DFT results

α-Al2O3 (surface orientation (0001), no adsorbates), ordered monolayer of the thiol C10H5F17S (R-SH → RS* + H*, R = 1H,1H,2H,2H-perfluorodecyl, H* on a surface anion), 2.04 molecules/nm², 2 per cell by rev-vdW-DF2 (remark: this kind of calculation missed its lab check; such tilts were far too large; a surface atom has sunk, which raises the work function, and another form may be as low) → average angle between the molecular tails and the surface normal 57 deg
gas-phase dissociation MoO2Cl2(SMe2)⁻ → MoOCl2(SMe2)⁻ + O by ωB97M-V//ωB97X-D3(BJ) (remark: not checked against measurements) → ΔE_diss(0 K) 6.02 eV